DFT results

Compound  System  Theory  Remark  Result
bare (11-20) face of GaN  reaction AsH3(g) → AsH2* + H* (dissociative adsorption; AsH2 goes to the Ga atom and H to the N atom) at two bonded surface atoms (bare Ga and bare N), cell area 1.14 nm²  r2SCAN+rVV10  charges from the smooth valence density  Q_Bader (gas-derived atoms, transition state) -0.03 e; combined Bader charge of the gas-phase-derived atoms in the adsorbed product state 0.17 e
(110) face of InAs with no preadsorbed species  etch step *AsH + HF(g) → F (on 1 In) + *AsH-H (HF splitting its H-F bond; once the site has reacted with 1 HF), cell area 1.57 nm²  r2SCAN+rVV10  the saddle covers only a later part of the step; charges from the smooth valence density  combined Bader charge at the saddle point of the atoms originally in the gas phase -0.52 e
(100) face of MgO with no preadsorbed species  etch step PF3(g) → F (on 2 Mg) + PF2 (on 2 Mg and 1 O), with the surface's Mg-O parted (PF3 breaking its P-F bond), cell area 1.41 nm²  r2SCAN+rVV10  the saddle covers only a later part of the step; the saddle may be that of another motion; charges from the smooth valence density  combined Bader charge at the saddle point of the atoms originally in the gas phase -0.23 e